DFT results

- asymmetric CSL boundary of fcc Rh with an C interstitial, Σ75, 52.2°, (3 $\bar{4}$ 0)/(2 $\bar{1}$1 10), ML-potential energy ranking 2 of 141 (1 = lowest energy), solute loading 0.92 atoms per nm²: r²SCAN + Landauer transport (remark: this method missed its lab check on pure metals' clean boundaries) ΔRA relative to the clean boundary 0.019 fΩ m², Sharvin-corrected specific resistance 0.433 fΩ m², mean electron reflection probability for incidence from the (3 $\bar{4}$ 0) grain 50.4 %, mean electron reflection probability for incidence from the (2 $\bar{1}$1 10) grain 49.9 %, G/A (Landauer) 1.160 ×10¹⁵ S/m²
- gas-phase reaction [Ga(OH)3]2 → 2 Ga(OH)3: ωB97M-V//PBE0-D3(BJ) (remark: not checked against measurements) enthalpy of dissociation at 298 K 178.9 kJ mol⁻¹, reaction free energy at 298 K and 1 bar 132 kJ mol⁻¹, reaction free energy at 500 K and 1 bar 98 kJ mol⁻¹, reaction free energy at 700 K and 1 bar 65 kJ mol⁻¹
- Si-terminated C54 TiSi2(111) with a flat, clean surface, cut with its top layer 0.33 Å above the next (Ti) layer, primitive surface cell, with a the shortest axis and c the longest: r²SCAN (remark: not checked against measurements) interband reflection fraction for electrons 0.36
- electron-impact ion-pair formation from gas-phase Rh(CO)$_{2}$(NO) producing Rh(CO)$_{2}$⁻ and NO⁺: CCSD(T)//ωB97X-D3(BJ) (remark: not checked against measurements; some of this molecule's thresholds have a large triples correction) thermochemical onset at 0 K 9.07 eV
- BCl3 adsorbed on bare bixbyite Y2O3(111), coverage 0.52 per nm², intact: r²SCAN+rVV10 (remark: at best metastable, as a reacted form is lower in r2SCAN+rVV10) substrate deformation energy E$_{def}$,sub 0.81 eV, deformation energy of the adsorbate 2.68 eV, E$_{int}$ between the deformed adsorbate and surface -6.95 eV, nonlocal correlation contribution to the adsorption energy (dispersion) -0.33 eV, ΔZPE of adsorption 0.02 eV, harmonic wavenumber of the highest-frequency adsorbate mode 1151 cm⁻¹
- InGaZnO$_{4}$ (R3m) containing 3.1×10²¹ cm⁻³ of Sn_In defects (25% of In sites), Ga and Zn on separate crystal planes, periodically arranged neutral dopants, cell fixed to the undoped r2SCAN one, spin-orbit interaction omitted: LAK on r²SCAN geometries (remark: not checked against measurements) n/N$_{D}$ 1
- thermal ALD of Al3Sc on Al/Sc-terminated Al3Sc(111) from ScCp3, then Al(CH3)3, doses: 10 Pa for 2 s then 100 Pa for 10 s, with 5 s purges: a mean-field microkinetic model on RPBE//rev-vdW-DF2 (worse than guessing on published processes) (remark: this model missed its lab check; the precursor already loosens a ligand as it lands; the model has no sink for the precursor's carbon, so any that stays limits growth; no growth of Al3Sc, with solid C favoured; that may be false, as this functional puts deposition too far uphill; not yet steady) net Al GPC at 200 °C 0.00 atoms/nm², net Sc GPC at 200 °C 0.00 atoms/nm²
- cleavage of the Si–O bond by aqueous H$_{2}$F$_{3}$⁻ in the Si(OSiH$_{3}$)(OH)$_{2}$-OSiH$_{3}$ cluster model of SiO$_{2}$, associative pathway, 3 additional explicit waters, etchant concentration 1 mol/L: r²SCAN-D4/SMD//B3LYP-D4 (remark: this method missed its lab check; the change with temperature is unreliable) decadic logarithm of the Eyring–Polanyi rate per bond in s⁻¹ at 80 °C with etchant at 1 mol dm⁻³ 4.9
- gas-phase ion-pair formation e⁻ + Ru(PhEt)(dmbd) → Ru(dmbd)⁻ + PhEt⁺ + e⁻, PhEt: ethylbenzene, dmbd: 2,3-dimethylbutadiene: ωB97M-V//ωB97X-D3(BJ) (remark: not checked against measurements) thermochemical onset at 0 K 11.45 eV
- adsorbate-free Cu(111), N atom (in C3H11AlN; bonded to 3 C and Al) of reacted AlH3(NMe3) (split into C3H11AlN (on Cu) and H (on Cu)), adsorption density 1.14 nm⁻²: RPBE ΔSCF on r²SCAN+rVV10 geometries (remark: its lab check passed, but had no case like this; other products may be lower; the hole is probably overscreened in this small cell) binding energy of the N 1s photoemission line (zero at the Fermi level, calibrated using one measured line) 401.46 eV
- (Ca, Hf)-codoped w-AlN with Ca on 12.5% and Hf on 12.5% of cation sites, zero stress, one Al$_{36}$Ca$_{6}$Hf$_{6}$N$_{48}$ special quasirandom structure (SQS), single-domain: GGA-PBEsol (remark: not checked against measurements) elastic stiffness constant C$_{11}$ 283 GPa, elastic stiffness constant C$_{12}$ 135 GPa, elastic stiffness constant C$_{13}$ 116 GPa, elastic stiffness constant C$_{33}$ 222 GPa, elastic stiffness constant C$_{44}$ 87 GPa
- electron-induced dipolar dissociation of gaseous SiHFCl$_{2}$ into Cl⁻ and SiHFCl⁺: ωB97M-V//ωB97X-D3(BJ) (remark: not checked against measurements) thermochemical onset at 0 K 9.27 eV